We ran PBEsol ΔSCF on r²SCAN+rVV10 geometries on a C atom (bonded to 3 H and Al; 0.2 Å below the adsorbate-free surface's top heavy atom) of intact adsorbed AlMe2(OiPr) on a-HfO2 (6.7 OH/nm²) (coverage = 0.84/nm2) (remark: not checked against measurements; one small patch, and a learned potential made the glass) and found that its core-level C 1s binding-energy shift (relative to C bonded to 3 H and Al in gaseous AlMe2(OiPr)) is -1.81 eV. We ran r²SCAN ΔSCF on r²SCAN+rVV10 geometries on a C atom (in CH3O2; bonded to 2 H and 2 O) of reacted HCOOH (turned into CH3O2 (with H from the slab, on Si)) on hydrogen-passivated Si(100)-2×1 surface with a single H on every dimer atom (coverage = 0.85/nm2) (remark: not checked against measurements; other products may be lower) and found that its core-level C 1s binding-energy shift (relative to C bonded to H and 2 O in gaseous HCOOH) is -3.13 eV, its initial-state part of the C 1s shift (relative to C bonded to H and 2 O in gaseous HCOOH) is -0.71 eV and its final-state (screening) part of the C 1s shift (relative to C bonded to H and 2 O in gaseous HCOOH) is -2.42 eV. We ran r²SCAN ΔSCF on r²SCAN+rVV10 geometries on a C atom (in CH3; bonded to 3 H, and to Si of the surface) of reacted GaMe (split into GaHO (with OH from the slab, with no bond to the surface) and CH3 (on Si)) on (101) face of alpha-cristobalite SiO2 carrying 4.9 hydroxyls per square nanometre as single silanols (coverage = 0.61/nm2) (remark: not checked against measurements; other products may be lower) and found that its core-level C 1s binding-energy shift (relative to C bonded to 3 H and Ga in gaseous GaMe) is 0.48 eV, its initial-state part of the C 1s shift (relative to C bonded to 3 H and Ga in gaseous GaMe) is 0.98 eV and its final-state (screening) part of the C 1s shift (relative to C bonded to 3 H and Ga in gaseous GaMe) is -0.50 eV. We ran PBEsol ΔSCF on r²SCAN+rVV10 geometries on a C atom (bonded to 2 H, C and Ru, and to 3 Mo of the surface) of intact adsorbed (2,4-dimethylpentadienyl)(ethylcyclopentadienyl)ruthenium on clean Mo(110) surface (coverage = 0.89/nm2) (remark: not checked against measurements; partly dissociated, with a bond stretched by over 18%) and found that its core-level C 1s binding-energy shift (relative to C bonded to 2 H, C and Ru in gaseous Ru(EtCp)(dmpd), after adding the adsorbate-free surface's work function) is 0.63 eV. We ran RPBE ΔSCF on r²SCAN+rVV10 geometries on a C atom (bonded to 3 H and Si; one of 3 alike) of intact adsorbed SiHMe3 on Ir(111)-(2×2)-O (θ = 1/4, fcc sites) (coverage = 0.98/nm2) (remark: not checked against measurements; at best metastable, as a reacted form is lower) and found that its core-level C 1s binding-energy shift (relative to C bonded to 3 H and Si in gaseous SiHMe3, after adding the adsorbate-free surface's work function) is -0.52 eV. We ran RPBE ΔSCF on r²SCAN+rVV10 geometries on a C atom (bonded to 3 H and N; C-N 1.44 Å; one of 4 alike) of intact adsorbed Sn(NMe2)4 on clean Ru(0001) surface (coverage = 0.99/nm2) (remark: not checked against measurements; partly dissociated, with a bond stretched by over 18%; at best metastable, as a reacted form is lower) and found that its core-level C 1s binding-energy shift (relative to C bonded to 3 H and N in gaseous Sn(NMe2)4, after adding the adsorbate-free surface's work function) is -1.26 eV. We ran PBEsol ΔSCF on r²SCAN+rVV10 geometries on a C atom (bonded to H and 2 C, and to Ru of the surface; one of 4 alike) of intact adsorbed CpH on clean (110) surface of RuAl (coverage = 1.00/nm2) (remark: not checked against measurements) and found that its core-level C 1s binding-energy shift (relative to C bonded to H and 2 C in gaseous CpH, 1.35 and 1.50 Å from its heavy neighbours, after adding the adsorbate-free surface's work function) is -1.49 eV. When a C atom (in C2F3O2; bonded to 3 F and C) of the adsorbed product of the step OH* + CF3COOH → O2CCF3* + H2O on hydroxylated α-Al2O3(0001) surface with 15.3 bridging OH groups per nm² (coverage = 0.73/nm2) is calculated with r²SCAN ΔSCF on r²SCAN+rVV10 geometries (remark: not checked against measurements; the product may have lower forms), the core-level C 1s binding-energy shift (relative to C bonded to 3 F and C in gaseous CF3COOH) is -2.30 eV, the initial-state part of the C 1s shift (relative to C bonded to 3 F and C in gaseous CF3COOH) is -1.13 eV and the final-state (screening) part of the C 1s shift (relative to C bonded to 3 F and C in gaseous CF3COOH) is -1.17 eV. When a C atom (bonded to 3 H and C) of intact adsorbed EtSH on pristine NiSi(010) in the Pnma setting with b as the smallest lattice parameter (coverage = 0.89/nm2) is calculated with r²SCAN ΔSCF on r²SCAN+rVV10 geometries (remark: not checked against measurements; the thin slab distorts; the surface is metastable, as it has a lower form; at best metastable, as a reacted form is lower; the hole is probably overscreened in this small cell), the core-level C 1s binding-energy shift (relative to C bonded to 3 H and C in gaseous EtSH, after adding the adsorbate-free surface's work function) is -1.02 eV and the final-state (screening) part of the C 1s shift (relative to C bonded to 3 H and C in gaseous EtSH, after adding the adsorbate-free surface's work function) is -1.86 eV. When the C-Mg pair (C_i–Mg_Si) in 4H-SiC (4H polytype, charge 0, on the Si site with 4 C at 1.88 to 1.89 Å and the C site with 4 Si at 1.88 to 1.90 Å, atom: C with 1 C at 1.24 Å, 2 Si at 1.88 to 1.91 Å and 1 Mg at 2.26 Å, part of the defect) is calculated with HSE06 ΔSCF on r²SCAN geometries (remark: such values missed their lab check; less sure, as charge may have moved towards the hole), the core-level C 1s binding-energy shift (relative to the mean over C's sites in the perfect crystal) is 1.41 eV. When a C atom (in C9H24HfN3; bonded to 3 H and N; one of 3 alike) of the adsorbed product of the step N-H* + Hf(NEtMe)4 → N-Hf(NEtMe)3* + HNEtMe on AlN(10-10) with one NH2 on each surface Al atom and one H on each surface N atom (coverage = 1.08/nm2) is calculated with PBEsol ΔSCF on r²SCAN+rVV10 geometries (remark: not checked against measurements; the product may have lower forms), the core-level C 1s binding-energy shift (relative to C bonded to 3 H and N in gaseous Hf(NEtMe)4) is -1.52 eV.